strontium lanthanum indium telluride Sr2LaInTe4 (P2/m, no. 10), I incorporated on the Te sublattice (next to 2 In, 1 La and 3 Sr), 1/16 substitution by r²SCAN+D3(BJ) (remark: doubtful: it includes the strain energy of another functional's geometry) → substitutional energy -0.1 eV
indium gallium arsenide In2GaAs3 (Pm, no. 6), Sn incorporated on the As sublattice (site 3 of 6), 1/12 substitution by DFT-HSE06 (remark: doubtful: it includes the strain energy of another functional's geometry) → substitutional energy 1.9 eV